DFT results

At the HSEsol level, Cs17Pr18CuS36 (P3m1, no. 156) (remark: 4f moments left out) shows a net magnetic moment μ of 0.00 μ_B/atom.
According to r2SCAN, BiNb3O10 (P-1) has a shear modulus of 62 GPa and a Young modulus of 158 GPa.
According to learned potential, on a structure that it relaxed and DFT didn't, the (10-2) face of Y12Bi3PdSe8 (C2/m, no. 12) has a nitrogen adsorption energy predicted by a machine-learning interatomic potential on a structure optimised by the potential rather than by DFT of -0.96 eV.
At the r2SCAN level, Co3NiGa2 (P4/mmm, no. 123) shows a volume of 11.7 Å3/atom.
According to HSE06, Sr3SnI2 (C2/m, no. 12) has a calculated energy band gap of 0.73 eV.
At the r2SCAN level, alpha-lithium oxide shows a hole self-trapping energy of 0.48 eV and a STH level depth of 1.34 eV.
According to r2SCAN, ScZrC (R-3m, no. 166) has a volume of 17.4 Å3/atom.
According to HSEsol, Ag15InAl16Se24S8 (P1, no. 1) has a calculated energy band gap of 1.41 eV.
At the r2SCAN level, Sc3Hf2B4N3 (P3m1, no. 156) shows a net magnetic moment μ of 0.00 μ_B/atom.
According to r2SCAN, BaAgCuSiSe4 (I-4, no. 82) has a net magnetic moment μ of 0.00 μ_B/atom.
According to r²SCAN+rVV10, BaSr2GeO4(O2) (Cmc2_1, no. 36) has a net magnetic moment μ of 0.00 μ_B/atom.
At the r2SCAN level, K2TiGeO5 (P4/nmm, no. 129) shows an ε_∞ (r2SCAN) of 3.12.
At the r2SCAN level, MoReN (P6_3mc, no. 186) shows a shear modulus of 208 GPa and a Young modulus of 528 GPa.
According to r²SCAN+rVV10, Sr6Bi2Te3 (C2/m, no. 12) has a volume of 42.2 Å3/atom.
At the r²SCAN+rVV10 level, PbZn26Te27 (F-43m) shows a volume of 28.7 Å3/atom.
According to r2SCAN, MnFe2Ge3 (Cmmm, no. 65) has a largest site-resolved magnetic moment of 2.52 Bohr magnetons, a μ_0M_s of 0.00 T, an abs(P(E_F)) of 0.00 % and a ferromagnetic stabilization energy relative to the lowest competing magnetic order of -8 meV per magnetic atom.
At the r2SCAN level, beta-gallium selenide (P6_3/mmc, no. 194) (temperature: 300, carriers: holes, doping: 19) shows a second-best-axis μ_p at 300 K computed with AMSET of 39 cm²/(V s), a relative contribution of polar optical phonons to hole scattering in the pure crystal at 300 K of 86 %, a Fröhlich scattering rate for holes in the pristine material at 300 K of 35.1 per ps, an AMSET carrier mobility at a p-type doping level of 10¹⁹ cm⁻³ and T = 300 K of 91 cm²/(V s), an AMSET-predicted p-type electrical conductivity at a carrier density of 10¹⁹ cm⁻³ and T = 300 K of 146 S/cm and a p-type PF_max (AMSET, best axis, 300 K) of 17.3 μW/(cm K²).
According to r²SCAN+rVV10, the (100) surface of Lu5Se6S2 (P4332) has a surface formation energy of 0.50 J m-2.
According to r2SCAN, the (10-1) surface of Cs15NaPd8I16Cl32 (C2) has a surface formation energy of 0.13 J m-2.
According to r²SCAN+rVV10, against HSE06's band edges, Si on P's site in IrPS (P213) has a dopant acceptor ionization energy E_A − E_V of 0.25 eV and a depth of the deepest CTL from the closest band edge of 0.25 eV.
At the r²SCAN+rVV10 level, the (0001) face of BaAuBi (P6_3/mmc, no. 194) shows an E_vac − E_F of 1.44 eV.
At the the study of a defect (r²SCAN, against HSE06's band edges, with one trapped carrier's self-interaction removed) level, Be replacing Al (Be_{Al}) in Cs3RbTlAl3S8 (C2, no. 5) shows a dopant defect formation energy with E_F at the centre of the gap of 0.58 eV.
According to r²SCAN+rVV10, CdBe4Te5 (I-4m2, no. 119) has a crystal density of 5.31 g cm⁻³, a ΔE vs. competing phases of 34 meV/atom and an E_coh of 3.38 eV/atom.
According to r2SCAN, Pb2Ru2O7 pyrochlore (remark: the magnetic order is undecided) has a largest site-resolved magnetic moment of 0.96 Bohr magnetons, a μ_0M_s of 0.00 T and an abs(P(E_F)) of 0.00 %.
According to PBEsol, La2AuSb4 (P-4m2, no. 115) has a bulk modulus of 68 GPa.
According to LDA, MoOs2Ir2 (R-3m, no. 166) has a ΔE_f of 0.03 eV/atom.
According to r2SCAN, the (11-20) face of LiTa3Os4 (R-3m, no. 166) has a surface formation energy of 3.11 J m-2.
At the r2SCAN level, Li17Zn15N16 (I-43m) shows a volume of 9.5 Å3/atom.
According to r2SCAN, LaNb4C4 (I4/m, no. 87) has a ΔE_f of -0.59 eV/atom.
At the HSE06+D3 level, TlW2SbSe6 (Pc, no. 7) shows a calculated direct band gap of 1.24 eV, a calculated electronic band gap E_g with SOC included of 0.94 eV, a crystal density of 8.47 g cm⁻³ and a ΔE vs. competing phases of 68 meV/atom.
At the r2SCAN level, KCuAu4 (Cmmm, no. 65) shows a net magnetic moment μ of 0.00 μ_B/atom.
According to r²SCAN+rVV10, Mg32Te31 (Pm-3m) (no spin) has a volume of 26.3 Å3/atom.